Computed values

When MgCdZnO3 (Cm) (+3% biaxial strain parallel to (001)) is calculated with SevenNet-l3i5 (machine-learned potential), the total energy per atom referenced to zero strain is 10.02 meV per atom and the mean in-plane stress σ∥ (positive = tensile) is 3.813 GPa.